First-principles data

crystal, system, method, volume per cation site [Å³]
zinc-blende-type GaN alloyed with In at a cation fraction of 41.7%, "unstressed, disorder represented by a single Ga28In20N48 quasirandom cell", r²SCAN+rVV10, 25.82
tetragonal (P42/nmc) HfO2:Dy with Dy at a cation-site fraction of 6.25% and compensating V_O at an O-site fraction of 1.56%, "unstressed, disorder represented by a single Hf30Dy2O63 quasirandom cell", r²SCAN+rVV10, 33.13